ordered GaSe0.875S0.125 (space group Cm, monoclinic) was studied in PBE+D3(BJ), where its lattice constant a equals 32.28 Å, its lattice constant b equals 3.751 Å, its lattice constant c equals 6.493 Å, its density equals 4.926 g/cm³, its mean distance to the nearest neighbour equals 2.441 Å and its β of the conventional cell equals 101.6 °.

When CoFe (wairauite, Pm-3m) at ambient pressure is measured, a = 2.86 Å and the density is 8.2 g/cm³. CoFe (space group Pm-3m) (at 6 GPa) was studied in PBEsol, where its lattice constant a equals 2.775 Å, its density equals 8.917 g/cm³ and its mean distance to the nearest neighbour equals 2.403 Å.